First-principles data

Ca₂FeCrO₅ [Pnma, orthorhombic], (010)-oriented surface | r2SCAN+U (remark: may be polar) | E_surf 1.48 J/m^2
Fe₆RhSi [P4/mmm, tetragonal], (201)-oriented surface | DFT (r2SCAN) | E_surf 2.35 J/m^2
AgMg₂AlTe₄ [I4̄, tetragonal], (110)-oriented surface | r2SCAN+rVV10 | E_surf 0.69 J/m^2
HfTiAl [P6₃/mmc, hexagonal], (213̄0)-oriented surface | DFT (PBEsol) | E_surf 2.07 J/m^2